Computed values

Within r2SCAN+rVV10, CsAuSiS3 (space group C2/m, no. 12) is found to have an occupied S 3p band centre relative to the VBM of -2.74 eV.
Within r2SCAN+rVV10, BaThBr6 (space group Pmma) is found to have an occupied Br 4p band centre relative to the VBM of -1.74 eV.
Ba2GeS4 (space group P21/m, no. 11) was studied in r2SCAN+rVV10, where its occupied S 3p band centre relative to the VBM equals -1.70 eV.
Cs2ZrBr4Cl2 (space group C2/m, no. 12) was studied in r2SCAN+rVV10, where its occupied Cl 3p band centre relative to the VBM equals -1.82 eV.